tetragonal BaSr₂Sn₃O₉ (P4/mmm) by DFT-PBEsol -> formation energy from the elements -2.32 eV per atom
HfWO5 (Pmc21) by DFT-PBEsol -> formation energy from the elements -2.66 eV per atom
orthorhombic WMoS₄ (Pmn2₁) by DFT (LDA) -> formation energy from the elements -0.89 eV per atom
monoclinic Cs₄SnTeS₃ (Cc) by DFT-PBEsol -> formation energy from the elements -0.97 eV per atom
trigonal BaCa₂F₆ (P3̄m1) by DFT-PBEsol -> formation energy from the elements -3.89 eV per atom
tetragonal La₂RuGaO₆ (I4/m) by DFT-PBEsol -> formation energy from the elements -2.48 eV per atom
rhombohedral Ge₂SSe (R3̄m) by DFT-r2SCAN -> formation energy from the elements -0.14 eV per atom
orthorhombic Sr₂HfZrO₆ (Pmna) by DFT-PBE (remark: doubtful: it includes the strain energy of another functional's geometry) -> formation energy from the elements -3.51 eV per atom